DFT (r2SCAN) predicts that Fe3Pd12Ga [P4/mmm] has a Bader partial charge averaged over Fe sites of 0.85 e, a Bader partial charge averaged over Pd sites of -0.27 e and a Bader partial charge averaged over Ga sites of 0.67 e.
DFT (r2SCAN) gives CaTeO3 (calcium tellurite) [P21] a Bader partial charge averaged over Ca sites of 1.64 e, a Bader partial charge averaged over Te sites of 2.26 e and a Bader partial charge averaged over O sites of -1.30 e.
DFT (r2SCAN) predicts that ScNbRu2 [P4/mmm] has a Bader partial charge averaged over Sc sites of 1.53 e, a Bader partial charge averaged over Nb sites of 1.12 e and a Bader partial charge averaged over Ru sites of -1.33 e.
DFT (r2SCAN) gives MgAu2In [P2/m] a Bader partial charge averaged over Mg sites of 1.64 e, a Bader partial charge averaged over Au sites of -1.11 e and a Bader partial charge averaged over In sites of 0.57 e.